Computed values

[r²SCAN] HfSiO4 [I41/amd], N on O's site next to Si on Hf's site, charge -1 (remark: such values missed their lab check): O 1s BE shift vs. defect-free bulk in the initial-state approximation (single atom 3.3 Å from the defect centre, higher-valued of 2 environments at this distance) = -0.39 eV, initial-state chemical shift of the O 1s binding energy with respect to the defect-free host, averaged over 2 atoms located 3.6 Å from the center of the defect = -0.42 eV
[r²SCAN] monoclinic HfO₂, pair made of Zr substituting for Hf and the F interstitial, charge state -1 (remark: such values missed their lab check): initial-state O 1s core-level shift ΔEB with respect to the perfect crystal for the atom at 1.8 Å from the defect centre = -0.53 eV, initial-state O 1s core-level shift ΔEB with respect to the perfect crystal for the atom at 1.9 Å from the defect centre = -0.28 eV, initial-state O 1s core-level shift ΔEB with respect to the perfect crystal for the atom at 2.4 Å from the defect centre = -0.15 eV, initial-state O 1s core-level shift ΔEB with respect to the perfect crystal for the atom at 2.6 Å from the defect centre = -0.10 eV, initial-state O 1s core-level shift ΔEB with respect to the perfect crystal for the atom at 2.9 Å from the defect centre = -0.24 eV, initial-state O 1s ΔBE referenced to the defect-free host (1 atom, distance to defect center 3.0 Å, algebraic minimum over 2 nonequivalent sites at that distance) = -0.43 eV
[r²SCAN] α-Al2O3 [R-3c], Ga on Al's site next to La on Al's site, charge 0 (remark: such values missed their lab check): initial-state O 1s ΔBE referenced to the defect-free host (1 atom, distance to defect center 3.0 Å, algebraic minimum over 2 nonequivalent sites at that distance) = -0.40 eV, O 1s BE shift vs. defect-free bulk in the initial-state approximation (single atom 3.0 Å from the defect centre, higher-valued of 2 environments at this distance) = 0.20 eV, initial-state O 1s core-level shift ΔEB with respect to the perfect crystal for the atom at 3.4 Å from the defect centre = -0.11 eV, initial-state O 1s core-level shift ΔEB with respect to the perfect crystal for the atom at 3.7 Å from the defect centre = 0.32 eV, initial-state O 1s core-level shift ΔEB with respect to the perfect crystal for the atom at 3.8 Å from the defect centre = -0.39 eV, initial-state O 1s ΔBE referenced to the defect-free host (1 atom, distance to defect center 3.9 Å, algebraic minimum over 2 nonequivalent sites at that distance) = -0.32 eV
[r²SCAN] ordered Hf₀.₅Zr₀.₅O₂ [Pc, monoclinic], pair made of Ta substituting for Hf and the H interstitial, ferroelectric orthorhombic phase with alternating (001) planes of Hf and Zr, q = -2 (remark: such values missed their lab check): initial-state O 1s core-level binding energy shift relative to the pristine crystal, averaged over 2 atoms at 3.0 Å from the defect center (higher value of 2 inequivalent site types at that distance) = -0.19 eV, initial-state O 1s core-level shift ΔEB with respect to the perfect crystal for the atom at 3.1 Å from the defect centre = -0.14 eV, initial-state O 1s core-level shift ΔEB with respect to the perfect crystal for the atom at 3.2 Å from the defect centre = -0.38 eV, initial-state O 1s core-level shift ΔEB with respect to the perfect crystal for the atom at 3.5 Å from the defect centre = -0.28 eV, initial-state O 1s core-level shift ΔEB with respect to the perfect crystal for the atom at 3.7 Å from the defect centre = -0.74 eV, initial-state O 1s core-level shift ΔEB with respect to the perfect crystal for the atom at 4.3 Å from the defect centre = -0.43 eV
[r²SCAN] A-La₂O₃, pair made of Y substituting for La and Zr substituting for La, charge state -1 (remark: such values missed their lab check): initial-state chemical shift of the O 1s binding energy with respect to the defect-free host, averaged over 2 atoms located 4.2 Å from the center of the defect = -0.33 eV, initial-state O 1s core-level shift ΔEB with respect to the perfect crystal for the atom at 4.4 Å from the defect centre = 0.06 eV
[r²SCAN] magnesium oxide (MgO) [Fm-3m, cubic], Na substituting for Mg, charge state -1 (remark: such values missed their lab check): initial-state chemical shift of the O 1s binding energy with respect to the defect-free host, averaged over 6 atoms located 2.2 Å from the center of the defect = -0.87 eV
[r²SCAN] monoclinic ZrO₂ [P2₁/c, monoclinic], pair made of F substituting for O and Ga substituting for Zr, net charge 0, at the O lattice position having 3 Zr atoms 2.05 to 2.16 Å away (remark: such values missed their lab check): O 1s BE shift vs. defect-free bulk in the initial-state approximation (single atom 3.3 Å from the defect centre, higher-valued of 2 environments at this distance) = 0.07 eV, initial-state O 1s core-level shift ΔEB with respect to the perfect crystal for the atom at 3.6 Å from the defect centre = -0.03 eV, initial-state ΔEB(O 1s) w.r.t. perfect crystal (avg. of 2 atoms at r = 3.7 Å from defect center, lower-valued of 2 site types at this r) = 0.04 eV, O 1s BE shift vs. defect-free bulk in the initial-state approximation (single atom 3.7 Å from the defect centre, higher-valued of 2 environments at this distance) = 0.08 eV, initial-state O 1s core-level shift ΔEB with respect to the perfect crystal for the atom at 4.9 Å from the defect centre = 0.12 eV, initial-state O 1s core-level shift ΔEB with respect to the perfect crystal for the atom at 5.0 Å from the defect centre = 0.11 eV
[r²SCAN] zircon-type ZrSiO₄, pair made of P substituting for Si and the H interstitial, charge state -2 (remark: such values missed their lab check): initial-state O 1s ΔBE referenced to the defect-free host (1 atom, distance to defect center 1.8 Å, algebraic minimum over 2 nonequivalent sites at that distance) = -1.13 eV, O 1s BE shift vs. defect-free bulk in the initial-state approximation (single atom 1.8 Å from the defect centre, higher-valued of 2 environments at this distance) = -1.06 eV, initial-state O 1s core-level shift ΔEB with respect to the perfect crystal for the atom at 2.1 Å from the defect centre = -0.54 eV, initial-state O 1s core-level shift ΔEB with respect to the perfect crystal for the atom at 2.3 Å from the defect centre = -1.97 eV, initial-state O 1s core-level shift ΔEB with respect to the perfect crystal for the atom at 2.8 Å from the defect centre = -0.49 eV, initial-state O 1s core-level shift ΔEB with respect to the perfect crystal for the atom at 2.9 Å from the defect centre = -0.58 eV